Si3GeSn2 (I-4m2), (100) surface, 6.2 Å film, hydrogen-capped
functional: MACE-MPA-0 (machine-learned potential)
surface energy referenced to the bulk and molecular H₂: 0.203 J m⁻²

(0001) 4H-Ge surface (No. 194), 20.0 Å layer with hydrogen surface passivation
functional: PET-MAD-S 1.6 (machine-learned potential)
surface energy referenced to the bulk and molecular H₂: 0.344 J m⁻²